rhombohedral ScSbO3 [R-3, No. 148] was studied in HSE06, where its net magnetic moment equals 0.00 μB per atom. Ba3FeMoTcO9 [P4mm] was studied in r2SCAN, where its net magnetic moment equals 0.03 μB per atom. Within r2SCAN, cubic CaMgAu4 [F-43m, No. 216] is found to have a net magnetic moment of 0.00 μB per atom. monoclinic TlCuSe4 [P2_1/c, No. 14] was studied in r2SCAN+rVV10, where its net magnetic moment equals 0.00 μB per atom. tetragonal TiWO5 [I-4, No. 82] was studied in r2SCAN+U, where its net magnetic moment equals 0.00 μB per atom. Within r2SCAN, orthorhombic AlSiO2N [Pca2_1, No. 29] is found to have a net magnetic moment of 0.00 μB per atom. Within HSEsol, CsCuZnTiS4 [Pc] is found to have a net magnetic moment of 0.00 μB per atom. Within r2SCAN+rVV10, TlNbSe3 [P21/c] is found to have a net magnetic moment of 0.00 μB per atom.